PdNa2Cl6 in R-3 by r²SCAN+D3(BJ) => bulk modulus B 21 GPa
NbIr2Co in P4/mmm by r2SCAN meta-GGA => bulk modulus B 308 GPa
BiBa3O in Pm-3m, biaxially strained by +2% in the (111) plane by r2SCAN meta-GGA => calculated electronic band gap 0.0 eV
C4H7BrClNS2 in Cc, at a pressure of 1 GPa by DFT-LDA => calculated electronic band gap 2.2 eV